Crystal & Symmetry & Case & Method & Remark & Result \\
\hline
VSe2 & P-3m1 & - & optB86b-vdW & not the ground state; doubtful: it includes the strain energy of another functional's geometry & formation enthalpy -0.71 eV per atom \\
FeRuCo3Ni3 & Pmm2 & 2/2 SL & PET-OMat-S (machine-learned potential) & - & mean atomic volume 11.4 Å³/atom \\
MoTeSe & R3m & - & DFT (LDA) & - & elastic stiffness coefficient c33 47.43 GPa; elastic stiffness coefficient c44 20.92 GPa; largest normal-mode wavenumber at the simulation cell's Brillouin-zone center 321.8 cm⁻¹; Poisson's ratio (Voigt–Reuss–Hill average) 0.216 \\
SnBiSbS4 & - & atomically thin sheet, parallel-stacked bilayer, S on top of Sb & rev-vdW-DF2 & - & a-axis lattice constant 3.997 Å; average distance from each atom to its closest neighbor 2.784 Å; geometric thickness (center to center of the outermost atoms) 22.87 Å; centre-to-centre interlayer spacing 12.86 Å \\